DFT results

Crystal	Space group	Method	Result
Y3In5O12	Ia-3d, no. 230	DFT (r2SCAN)	Y-projected mean phonon frequency 157 cm-1; In-projected mean phonon frequency 175 cm-1; O-projected mean phonon frequency 409 cm-1
anti-Th3P4-type Nd4Sb3	-	r2SCAN+rVV10	Nd-projected mean phonon frequency 94 cm-1; Sb-projected mean phonon frequency 112 cm-1
La2O2Se	P-3m1, no. 164	DFT (r2SCAN)	La-projected mean phonon frequency 135 cm-1; O-projected mean phonon frequency 336 cm-1; Se-projected mean phonon frequency 135 cm-1
Zr6Ir7Al16	Fm-3m, no. 225	DFT (r2SCAN)	Zr-projected mean phonon frequency 150 cm-1; Ir-projected mean phonon frequency 120 cm-1; Al-projected mean phonon frequency 298 cm-1
SrMn(BO3)2	R-3, no. 148	r2SCAN+U	Sr-projected mean phonon frequency 130 cm-1; Mn-projected mean phonon frequency 347 cm-1; B-projected mean phonon frequency 882 cm-1; O-projected mean phonon frequency 511 cm-1
SmBO3	P-1	DFT (r2SCAN)	Sm-projected mean phonon frequency 143 cm-1; B-projected mean phonon frequency 900 cm-1; O-projected mean phonon frequency 483 cm-1
CaCu2Si2	I4/mmm, no. 139	DFT (r2SCAN)	Ca-projected mean phonon frequency 192 cm-1; Cu-projected mean phonon frequency 146 cm-1; Si-projected mean phonon frequency 292 cm-1
HgP2	R3m, no. 160	r2SCAN+rVV10	Hg-projected mean phonon frequency 34 cm-1; P-projected mean phonon frequency 286 cm-1